{"compound": "AlCuCo", "space_group": "P3m1", "method": "GGA-PBE", "density of states within about 0.2 eV of the Fermi level [states/eV per atom]": 0.827, "mean Fermi velocity [10⁵ m/s]": 2.591, "spin polarisation near the Fermi level [%]": -49.39, "shear modulus (Hill average) [GPa]": 55.00, "Young's modulus (Hill average) [GPa]": 145.2, "elastic constant C11 [GPa]": 222.6}